Computed values

When VFe4AlSi2 (R3m) (-2.4% uniaxial strain parallel to [0001]) is calculated with GGA-PBEsol, the DOS near EF (about ±0.4 eV) is 0.504 states/eV per atom, the strain-induced change in total energy is 7.702 meV atom⁻¹ and the uniaxial stress (tension positive) is -9.843 GPa.
When SnSi5 (P-3m1) is calculated with DFT-LDA, the DOS near EF (about ±0.4 eV) is 0.176 states/eV per atom.
When Hf4GaO8 (F-43m) (under biaxial strain of -1% in the (001) plane) is calculated with r²SCAN, the DOS near EF (about ±0.4 eV) is 0.224 states/eV per atom, the strain-induced change in total energy is 1.193 meV atom⁻¹ and the mean in-plane stress (negative in compression) is -1.183 GPa.
When WCu6Al5 (Cmmm) is calculated with DFT-LDA, the DOS near EF (about ±0.4 eV) is 0.391 states/eV per atom.
We ran DFT-LDA on Ir4Rh4Zn4Al3Ge (P-42m) and found that its DOS near EF (about ±0.4 eV) is 0.241 states/eV per atom.
When Y5NbZn6 (Immm) is calculated with r2SCAN+D3(BJ), the DOS near EF (about ±0.4 eV) is 0.734 states/eV per atom.
When Ni7Ag4 (C2/m) is calculated with r²SCAN, the DOS near EF (about ±0.4 eV) is 1.002 states/eV per atom, the electron spin polarization in an energy window around EF is -66.41 % and the largest local magnetic moment (spin contribution) is 0.698 μB.
When Ag5Pd5Sn2 (Pmm2) (Pmm2 site ordering, fraction of unlike pairs = 58%) is calculated with GGA-PBEsol, the DOS near EF (about ±0.4 eV) is 0.356 states/eV per atom and the total energy minus that of the Pmmm configuration in which 67% of pairs are unlike is 0.011 meV atom⁻¹.
When Al6N4PAs (P3m1) is calculated with DFT-LDA, the DOS near EF (about ±0.4 eV) is 0.118 states/eV per atom.
When CuRh5Al9 (R3) is calculated with HSE, the DOS near EF (about ±0.4 eV) is 0.341 states/eV per atom.
We ran r²SCAN on Ta2Au9Ni (P4/mmm) and found that its DOS near EF (about ±0.4 eV) is 1.058 states/eV per atom, its stiffness matrix element C11 is 162.9 GPa, its stiffness matrix element C12 is 183.5 GPa, its stiffness matrix element C13 is 172.8 GPa, its stiffness matrix element C33 is 173.0 GPa and its stiffness matrix element C44 is 10.35 GPa.
When Al3In3P2N3Sb (Pmm2) is calculated with OFR2, the DOS near EF (about ±0.4 eV) is 0.240 states/eV per atom.
We ran GGA-PBEsol on RhIn2 (Pnma) (remark: doubtful: it relaxed to a cell whose proportions differ from the given one's by over 8%) and found that its DOS near EF (about ±0.4 eV) is 0.342 states/eV per atom and its relative energy E_rel (reference: Fm-3m structure) is -35.29 meV atom⁻¹.
We ran WC on CdPbAs2 (Ama2) (lattice fixed to that of CdSnAs2) and found that its DOS near EF (about ±0.4 eV) is 0.178 states/eV per atom.
We ran WC on CuGeSiP3 (Cm) and found that its DOS near EF (about ±0.4 eV) is 0.212 states/eV per atom.
When InSb (Cmcm) is calculated with MS-PBEl, the DOS near EF (about ±0.4 eV) is 0.397 states/eV per atom.
When BaNb5O8 (P4/m) (under biaxial strain of +1.5% in the (001) plane) is calculated with HSE, the DOS near EF (about ±0.4 eV) is 0.131 states/eV per atom, the strain-induced change in total energy is 7.189 meV atom⁻¹ and the mean in-plane stress (negative in compression) is 5.679 GPa.
We ran HSE06+D3(BJ) on Pt5S3Se6Te (P3m1) and found that its DOS near EF (about ±0.4 eV) is 0.190 states/eV per atom.
When ZrCo6Ge4Si2 (P-6m2) (+1% biaxial strain in the (0001) plane) is calculated with SCAN, the DOS near EF (about ±0.4 eV) is 0.527 states/eV per atom.
When Ta2Ni12Si7 (P-3) is calculated with GGA-PBEsol, the DOS near EF (about ±0.4 eV) is 0.579 states/eV per atom.
We ran GGA-PBEsol on Ta5Au7 (C2/m) (lattice fixed to that of V5Au7) and found that its DOS near EF (about ±0.4 eV) is 0.671 states/eV per atom.
When NbMoWPt2Si6 (P1) (P1 order with 100% unlike pairs) is calculated with r²SCAN (remark: doubtful: the average over energy may be far from the value at the Fermi level itself, and can even change the other way), the DOS near EF (about ±0.4 eV) is 0.437 states/eV per atom.
When LaPt12B6 (R-3m) is calculated with DFT-LDA, the DOS near EF (about ±0.4 eV) is 0.391 states/eV per atom.
We ran r²SCAN on Co2PtNi3 (R-3m) and found that its DOS near EF (about ±0.4 eV) is 1.004 states/eV per atom, its electron spin polarization in an energy window around EF is -71.25 % and its largest local magnetic moment (spin contribution) is 2.033 μB.
When WTaSi4C6 (P3m1) is calculated with HSE, the DOS near EF (about ±0.4 eV) is 0.213 states/eV per atom.
We ran TASK on Sn6Ge7Pb3 (Pm) (P = 2 GPa) and found that its DOS near EF (about ±0.4 eV) is 0.126 states/eV per atom.
When HfRhP (Pnma) (+3% equibiaxial strain in (001), other strain components zero) is calculated with r²SCAN (remark: doubtful), the DOS near EF (about ±0.4 eV) is 0.210 states/eV per atom.
We ran MS-B86bl on Mo5Ge3 (I4/mcm) and found that its DOS near EF (about ±0.4 eV) is 0.658 states/eV per atom.
When MnIrPt6 (I4/mmm) is calculated with DFT-LDA, the DOS near EF (about ±0.4 eV) is 1.102 states/eV per atom and the largest local magnetic moment (spin contribution) is 3.736 μB.
When Ta4CrW3N4 (I4mm) is calculated with DFT-LDA, the DOS near EF (about ±0.4 eV) is 0.303 states/eV per atom.
When MnH2 (I4/mmm) (at 15 GPa) is calculated with GGA-PBEsol (remark: not the ground state), the DOS near EF (about ±0.4 eV) is 0.807 states/eV per atom and the largest local magnetic moment (spin contribution) is 0.000 μB.
When ordered InAs0.375Sb0.625 (C222) (-2.4% uniaxial strain parallel to [100]) is calculated with r²SCAN, the DOS near EF (about ±0.4 eV) is 0.406 states/eV per atom and the uniaxial stress (tension positive) is -1.426 GPa.